Computed values

[rev-vdW-DF2] Al/Rh-terminated RhAl(110): AlH₃(N(CH₃)₃)* -> AlH₂(N(CH₃)₃)* + H* (remark: this method missed its lab check; it probably has a faster way to split): activation barrier relative to the adsorbed reactant = 0.06 eV, ETS − E(gas-phase reactant) = -3.11 eV
[r²SCAN+rVV10//rev-vdW-DF2] breakup of a C6 chain into 2 CCC units (all species adsorbed) on the (111) face of rhodium, chain-C6: a chain of bare carbon atoms (remark: the same calculation in rev-vdW-DF2 missed its lab check; the surface itself rearranges; the slab's lower magnetic state isn't used): activation barrier relative to the adsorbed reactant = 1.65 eV
[RPBE//rev-vdW-DF2] the reaction AlCl3* → AlCl2* + Cl* on Al/Sc-terminated Al3Sc(111): activation barrier relative to the adsorbed reactant = 0.12 eV, ETS − E(gas-phase reactant) = -0.78 eV
[optB88-vdW//rev-vdW-DF2] surface reaction POF₃_ads → PF₃_ads + O_ads on single-crystal Ir(111) (remark: the same calculation in rev-vdW-DF2 missed its lab check): activation barrier relative to the adsorbed reactant = 0.02 eV, ETS − E(gas-phase reactant) = -0.41 eV